First-principles data

- low-density amorphous structure of InGaZnO<sub>4</sub> at 4.75 grams per cubic centimetre, O atom (bonded to 2 In and 1 Ga at 1.83 to 2.14 Å), defect-free, quenched sample 6: LAK on r²SCAN geometries (remark: such values missed their lab check; a learned potential made the glass) ¹⁷O quadrupolar coupling constant C_Q 5.12 MHz